* tetragonal Zr5C2N3 (I4/mmm), neutral point defect V_N (site 2 of 2), 50-atom cell, μi = μi(pure element): BEEF-vdW (remark: doubtful: it includes the strain energy of another functional's geometry) formation energy 3.00 eV